compound, symmetry, system, observed, functional, remark, result
(112̄0) CoNiGe₂Si₂ surface, R3m, 3.9-Å-thick slab, -, r²SCAN, -, average DOS within approximately ±0.2 eV of the Fermi level 0.450 states/eV per atom
(101̄0) ordered LiMg₀.₅Zn₀.₅Ag₂ surface, R3̄m, 6.6-Å-thick slab, -, r²SCAN, doubtful, average DOS within approximately ±0.2 eV of the Fermi level 0.334 states/eV per atom
(110) rock-salt LuS surface, -, 7.5-Å-thick slab, -, PBEsol, doubtful, average DOS within approximately ±0.2 eV of the Fermi level 0.476 states/eV per atom
(101̄0) NiAs-type VP surface, -, 10.7-Å-thick slab, -, r²SCAN, -, average DOS within approximately ±0.2 eV of the Fermi level 0.879 states/eV per atom
(110) ordered K₀.₅Na₀.₅Au surface, P4/mmm, 8.0-Å-thick slab, -, LDA, -, average DOS within approximately ±0.2 eV of the Fermi level 0.141 states/eV per atom
(001) TiAl surface, C2/m, 17.3-Å-thick slab, -, LDA, -, average DOS within approximately ±0.2 eV of the Fermi level 0.835 states/eV per atom
HfVTe4, P2/m, "sheet, 2 layers", -, vdW-DF-cx, -, average DOS within approximately ±0.2 eV of the Fermi level 0.520 states/eV per atom; DOS spin polarization near E_F 59.91 %; largest local spin magnetic moment μ_spin 1.617 Bohr magnetons
(101̄0) Ru surface, -, 14.1-Å-thick slab, -, PBE+D2, -, average DOS within approximately ±0.2 eV of the Fermi level 1.223 states/eV per atom
hcp Ni, P6₃/mmc, -, "Ni (fcc, Fm-3m): ordered moment 0.6 μB (for Ni, 0 K, neutron diffraction)", vdW-DF-C09, -, average DOS within approximately ±0.2 eV of the Fermi level 1.971 states/eV per atom; DOS spin polarization near E_F -82.78 %; largest local spin magnetic moment μ_spin 0.615 Bohr magnetons
Ti₂NbCN₂, Imm2, -, -, PBEsol, -, average DOS within approximately ±0.2 eV of the Fermi level 0.356 states/eV per atom
ordered W₀.₅Mo₀.₅Te₂, Pmn2₁, "2D slab, 1-layer-thick film", -, LDA, -, average DOS within approximately ±0.2 eV of the Fermi level 0.176 states/eV per atom
Li₃InGa, -, "slab model of the (112̄0) surface, approximately 9 Å thick", -, RPBE, -, average DOS within approximately ±0.2 eV of the Fermi level 0.304 states/eV per atom